Computed values

the first transition state in the aqueous cleavage of the Sc-O bond of Sc(OH)2(H2O)-OSc(OH)2(H2O) (a cluster model of Sc2O3) by HCl, 3 further explicit waters, etchant at 1 mol/L, its parts already together, a path on which the metal first binds the new group; at this point: Sc-Cl forms; ωB97M-V/SMD//B3LYP-D4; Sc(central)–O(leaving) Wiberg index 0.44; Wiberg index of the developing Sc···Cl bond 0.19